Simulation summary

Crystal, Space group, Case, Functional, Result, measured
Cd2 Pd2 Sr3, "Immm, no. 71", -, PET-OMat-S (machine-learned potential), volume per atom 30.0 Å³ per atom, -
Ge3 Mg2 O8, "P63mc, no. 186", "neutral interstitial Li atom, periodic cell with 26 atoms", revTPSS, calculated largest energy gap near the Fermi level 2.854 eV; calculated E_LUMO − E_HOMO 0.000 eV, -
PdPbF6, R-3m, "(11-20) surface, 3.7 Å film", r2SCAN+rVV10, surface energy σ 0.36 J m-2, -
Hf4ZnAlN2, P-6m2, -, DFT-PBEsol, density of electronic states g(E) within roughly 0.4 eV on either side of the Fermi level 0.321 states/eV per atom, -
α-Sn, Fd-3m, -, DFT-HSE06, calculated energy gap 0.00 eV, "band gap 0.0 eV (α, 300 K)"
Fe2 Ni2 Pd1 Pt1(110), "P4/mmm, no. 123", 7.4 Å thick film, DFT-r2SCAN, work function 4.72 eV, -
TiWP2, P-3m1, "(11-20) surface, 11.2 Å film", DFT-PBEsol, surface energy σ 2.16 J m-2, -
C1 N2 Nb6(10-10), "P-31m, no. 162", 4.6 Å thick film, rev-vdW-DF2, work function 3.78 eV, -